Computed values

compound; system; method; remark; result
the aqueous equilibrium [Pt(OH)4(H2O)2] + C2H7NO ⇌ [Pt(C2H6NO)(OH)3(H2O)] + 2 H2O; ligand, in any protonation state: ethanolamine; ωB97M-V/SMD//B3LYP-D4 with 12 explicit outer waters plus a DLPNO-CCSD(T) correction found without them; not checked against measurements, and ωB97M-V/SMD's mean absolute error on binding constants is 2.5 log units; base-10 logarithm of the equilibrium constant at 25 °C 15.4
uptake of one C4H6O5 molecule by [Hf(OH)4(H2O)2](aq) to produce [Hf(C4H3O5)(OH)(H2O)3](aq) with loss of 2 H2O; ligand, in any protonation state: L-malate; r2SCAN-D4/SMD//B3LYP-D4 with 12 explicit outer waters; not checked against measurements, and ωB97M-V/SMD's mean absolute error on binding constants is 2.5 log units; base-10 logarithm of the equilibrium constant at 25 °C 11.0
the aqueous equilibrium [Pt(OH)4(H2O)2] + C6H5N3 ⇌ [Pt(C6H5N3)(OH)4(H2O)] + H2O; ligand, in any protonation state: benzotriazole; PBE0-D3(BJ)/SMD//B3LYP-D4 with no outer waters; not checked against measurements, and ωB97M-V/SMD's mean absolute error on binding constants is 9.3 log units; base-10 logarithm of the equilibrium constant at 25 °C 7.4
the aqueous equilibrium [Zr(OH)4(H2O)2] + C6H9NO6 ⇌ [Zr(C6H6NO6)(OH)(H2O)3] + 2 H2O; ligand, in any protonation state: nitrilotriacetate; PBE0-D3(BJ)/SMD//B3LYP-D4 with 12 explicit outer waters; "not checked against measurements, and ωB97M-V/SMD's mean absolute error on binding constants is 2.5 log units; a structure keeps a stray imaginary mode"; base-10 logarithm of the equilibrium constant at 25 °C 19.4
reaction of [NbO(OH)3(H2O)2] with H⁺ and Br⁻ in water to give [NbOBr(OH)2(H2O)2] and H2O; -; ωB97M-V/C-PCM//B3LYP-D4 with no outer waters and a literature proton hydration energy; not checked against measurements, and ωB97M-V/SMD's mean absolute error on binding constants is 9.3 log units; base-10 logarithm of the equilibrium constant at 25 °C -0.1
the aqueous equilibrium [TaO(OH)3(H2O)2] + C6H13NO4 ⇌ [Ta(C6H10NO4)(OH)2(H2O)] + 3 H2O; ligand, in any protonation state: bicinate; LC-ωPBE-D3(BJ)/SMD//B3LYP-D4 with no outer waters; not checked against measurements, and ωB97M-V/SMD's mean absolute error on binding constants is 9.3 log units; base-10 logarithm of the equilibrium constant at 25 °C 12.5
uptake of one C3H4O4 molecule by [Sn(C3H2O4)(OH)2(H2O)2](aq) to produce [Sn(C3H2O4)2(H2O)2](aq) with loss of 2 H2O; ligand, in any protonation state: malonate; PBE0-D3(BJ)/SMD//B3LYP-D4 with 12 explicit outer waters; not checked against measurements, and ωB97M-V/SMD's mean absolute error on binding constants is 2.5 log units; base-10 logarithm of the equilibrium constant at 25 °C 2.5
uptake of one H4SiO4 molecule by [Mo(OH)4(H2O)2](aq) to produce [Mo(H3SiO4)(OH)3(H2O)](aq) with loss of 2 H2O; ligand, in any protonation state: silicate; ωB97M-V/SMD//B3LYP-D4 with 12 explicit outer waters; not checked against measurements, and ωB97M-V/SMD's mean absolute error on binding constants is 2.5 log units; "base-10 logarithm of the equilibrium constant at 25 °C 0.1; standard-state reaction Gibbs free energy (25 °C) -0.8 kJ/mol"
aqueous equilibrium [Ge(OH)5]⁻ + C2H6O2 ⇌ [Ge(C2H4O2)(OH)3]⁻ + 2 H2O; ligand, in any protonation state: ethylene glycol; ωB97M-V/SMD//B3LYP-D4 with 12 explicit outer waters; not checked against measurements, and ωB97M-V/SMD's mean absolute error on binding constants is 2.5 log units; "base-10 logarithm of the equilibrium constant at 25 °C 3.6; standard-state reaction Gibbs free energy (25 °C) -20.6 kJ/mol"
aqueous equilibrium [Sb(OH)6]⁻ + C6H8O7 ⇌ [Sb(C6H5O7)(OH)3]⁻ + 3 H2O; ligand, in any protonation state: citrate; r2SCAN-D4/SMD//B3LYP-D4 with 12 explicit outer waters; not checked against measurements, and ωB97M-V/SMD's mean absolute error on binding constants is 2.5 log units; base-10 logarithm of the equilibrium constant at 25 °C 5.7
aqueous equilibrium [Hf(OH)4(H2O)2] + H3P2O7⁻ + H⁺ ⇌ [Hf(H2P2O7)(OH)2(H2O)4]; ligand, in any protonation state: pyrophosphate; PBE0-D3(BJ)/SMD//B3LYP-D4 with no outer waters and a literature proton hydration energy; not checked against measurements, and ωB97M-V/SMD's mean absolute error on binding constants is 9.3 log units; base-10 logarithm of the equilibrium constant at 25 °C 18.5
uptake of one C5H9NO2 molecule by [Zr(OH)4(H2O)2](aq) to produce [Zr(C5H8NO2)(OH)3(H2O)](aq) with loss of 2 H2O; ligand, in any protonation state: L-prolinate; ωB97M-V/C-PCM//B3LYP-D4 with no outer waters; not checked against measurements, and ωB97M-V/SMD's mean absolute error on binding constants is 9.3 log units; base-10 logarithm of the equilibrium constant at 25 °C 6.8
aqueous-phase ligand substitution step [Hf(OH)2(H2O)6]²⁺ + C6H6O ⇄ [Hf(C6H5O)(OH)(H2O)6]²⁺ + H2O; ligand, in any protonation state: phenolate; r2SCAN-D4/SMD//B3LYP-D4 with no outer waters; not checked against measurements, and ωB97M-V/SMD's mean absolute error on binding constants is 9.3 log units; base-10 logarithm of the equilibrium constant at 25 °C 0.5
binding of HSO4⁻ to [Sn(SO4)(OH)2(H2O)3] in water with uptake of one H⁺ to form [Sn(HSO4)(SO4)(OH)(H2O)3] and H2O; ligand, in any protonation state: sulfate; r2SCAN-D4/SMD//B3LYP-D4 with 12 explicit outer waters; not checked against measurements, and ωB97M-V/SMD's mean absolute error on binding constants is 2.5 log units; base-10 logarithm of the equilibrium constant at 25 °C -4.6
the aqueous equilibrium [Zr(OH)4(H2O)2] + C4H7NO4 ⇌ [Zr(C4H5NO4)(OH)2(H2O)2] + 2 H2O; ligand, in any protonation state: L-aspartate; ωB97M-V/SMD//B3LYP-D4 with 12 explicit outer waters; not checked against measurements, and ωB97M-V/SMD's mean absolute error on binding constants is 2.5 log units; "base-10 logarithm of the equilibrium constant at 25 °C 7.7; standard-state reaction Gibbs free energy (25 °C) -44.0 kJ/mol"
the aqueous equilibrium [Sb(OH)4]⁻ + C6H8O7 ⇌ [Sb(C6H4O7)(H2O)2]⁻ + 2 H2O; ligand, in any protonation state: citrate; LC-ωPBE-D3(BJ)/SMD//B3LYP-D4 with no outer waters; not checked against measurements, and ωB97M-V/SMD's mean absolute error on binding constants is 9.3 log units; base-10 logarithm of the equilibrium constant at 25 °C 15.8
reaction of [Ge(OH)6]²⁻ with C6H5NO2 in water to give [Ge(C6H4NO2)(OH)5]²⁻ and H2O; ligand, in any protonation state: picolinate; PBE0-D3(BJ)/SMD//B3LYP-D4 with 12 explicit outer waters; not checked against measurements, and ωB97M-V/SMD's mean absolute error on binding constants is 2.5 log units; base-10 logarithm of the equilibrium constant at 25 °C 0.6
aqueous reaction [MoO3(OH)]⁻ + C6H6O3 → [MoO3(C6H5O3)(H2O)]⁻; ligand, in any protonation state: maltolate; PBE0-D3(BJ)/SMD//B3LYP-D4 with 12 explicit outer waters; not checked against measurements, and ωB97M-V/SMD's mean absolute error on binding constants is 2.5 log units; base-10 logarithm of the equilibrium constant at 25 °C 0.6
aqueous equilibrium [TaO(C6H4O2)(OH)2(H2O)]⁻ + C6H6O2 ⇌ [Ta(C6H4O2)2(OH)2]⁻ + 2 H2O; ligand, in any protonation state: catecholate; ωB97M-V/SMD//B3LYP-D4 with no outer waters; not checked against measurements, and ωB97M-V/SMD's mean absolute error on binding constants is 9.3 log units; "base-10 logarithm of the equilibrium constant at 25 °C 7.5; standard-state reaction Gibbs free energy (25 °C) -42.9 kJ/mol"
reaction of [WO4]²⁻ with C2H5NO2 in water to give [WO3(C2H3NO2)]²⁻ and H2O; ligand, in any protonation state: acetohydroxamate; PBE0-D3(BJ)/SMD//B3LYP-D4 with no outer waters; not checked against measurements, and ωB97M-V/SMD's mean absolute error on binding constants is 9.3 log units; base-10 logarithm of the equilibrium constant at 25 °C 0.8
reaction of [Ge(C2H4NO2)(OH)5]²⁻ with C2H5NO2 in water to give [Ge(C2H4NO2)2(OH)4]²⁻ and H2O; ligand, in any protonation state: glycinate; LC-ωPBE-D3(BJ)/SMD//B3LYP-D4 with no outer waters; not checked against measurements, and ωB97M-V/SMD's mean absolute error on binding constants is 9.3 log units; base-10 logarithm of the equilibrium constant at 25 °C 2.3
aqueous equilibrium [TaO(OH)4(H2O)]⁻ + C4H6O5 ⇌ [Ta(C4H3O5)(OH)3]⁻ + 3 H2O; ligand, in any protonation state: L-malate; DLPNO-CCSD(T)/CBS//B3LYP-D4 plus ωB97M-V/SMD solvation with no outer waters; not checked against measurements, and ωB97M-V/SMD's mean absolute error on binding constants is 9.3 log units; base-10 logarithm of the equilibrium constant at 25 °C 15.8
complexation of aqueous [ReO3(OH)(H2O)] by C2H4O2 to form [ReO3(C2H4O2)(OH)] with loss of H2O; ligand, in any protonation state: acetate; ωB97M-V/C-PCM//B3LYP-D4 with no outer waters; not checked against measurements, and ωB97M-V/SMD's mean absolute error on binding constants is 9.3 log units; base-10 logarithm of the equilibrium constant at 25 °C -1.7
uptake of one C3H4O4 molecule by [Pt(OH)4(H2O)2](aq) to produce [Pt(C3H2O4)(OH)2(H2O)2](aq) with loss of 2 H2O; ligand, in any protonation state: malonate; r2SCAN-D4/SMD//B3LYP-D4 with 12 explicit outer waters; not checked against measurements, and ωB97M-V/SMD's mean absolute error on binding constants is 2.5 log units; base-10 logarithm of the equilibrium constant at 25 °C 8.8